r2SCAN meta-GGA gives the 119Sn Mössbauer resonance in SnSc2Se (space group No. 59) a δ_IS (Sn, rel. to CaSnO3 or SnO2) of 1.97 mm/s, a ΔE_Q(Sn) of -0.95 mm/s, an electric field gradient V_zz at Sn of 10.8 ×10²¹ V/m² and a tin electric field gradient (EFG) asymmetry parameter of 0.59. r2SCAN meta-GGA gives the 119Sn Mössbauer resonance in SnRuMg (space group No. 43) a δ_IS (Sn, rel. to CaSnO3 or SnO2) of 1.66 mm/s, a ΔE_Q(Sn) of 0.70 mm/s, an electric field gradient V_zz at Sn of -8.33 ×10²¹ V/m² and a tin electric field gradient (EFG) asymmetry parameter of 0.31. r²SCAN+rVV10 gives the 119Sn Mössbauer resonance in SnBiCsBr6 (space group No. 149) a δ_IS (Sn, rel. to CaSnO3 or SnO2) of 4.28 mm/s, a ΔE_Q(Sn) of 0.01 mm/s, an electric field gradient V_zz at Sn of -0.111 ×10²¹ V/m² and a tin electric field gradient (EFG) asymmetry parameter of 0.00. r2SCAN meta-GGA gives the 119Sn Mössbauer resonance in SnAu8Cu2 (space group No. 12) a δ_IS (Sn, rel. to CaSnO3 or SnO2) of 2.23 mm/s, a ΔE_Q(Sn) of 0.64 mm/s, an electric field gradient V_zz at Sn of -7.73 ×10²¹ V/m² and a tin electric field gradient (EFG) asymmetry parameter of 0.10. r²SCAN+rVV10 predicts that the 119Sn Mössbauer spectrum of C10H10Br8N2Sn (space group P-1) has a δ_IS (Sn, rel. to CaSnO3 or SnO2) of 1.03 mm/s, a ΔE_Q(Sn) of -0.25 mm/s, an electric field gradient V_zz at Sn of 3.00 ×10²¹ V/m² and a tin electric field gradient (EFG) asymmetry parameter of 0.16. r²SCAN+rVV10 predicts that the 119Sn Mössbauer resonance in C4H16I4N2O2Sn (space group No. 14) has a δ_IS (Sn, rel. to CaSnO3 or SnO2) of 3.92 mm/s, a ΔE_Q(Sn) of 0.43 mm/s, an electric field gradient V_zz at Sn of -5.13 ×10²¹ V/m² and a tin electric field gradient (EFG) asymmetry parameter of 0.15. r2SCAN meta-GGA gives the 119Sn Mössbauer spectrum of HfTi2Sn (space group P4/mmm) a δ_IS (Sn, rel. to CaSnO3 or SnO2) of 1.46 mm/s, a ΔE_Q(Sn) of -0.18 mm/s, an electric field gradient V_zz at Sn of 2.18 ×10²¹ V/m² and a tin electric field gradient (EFG) asymmetry parameter of 0.00. r2SCAN meta-GGA predicts that the 119Sn Mössbauer resonance in Sn2Au7Ag3 (space group No. 10) has a δ_IS (Sn, rel. to CaSnO3 or SnO2) of 2.09 mm/s, a ΔE_Q(Sn) of 0.59 mm/s, an electric field gradient V_zz at Sn of -7.01 ×10²¹ V/m² and a tin electric field gradient (EFG) asymmetry parameter of 0.22.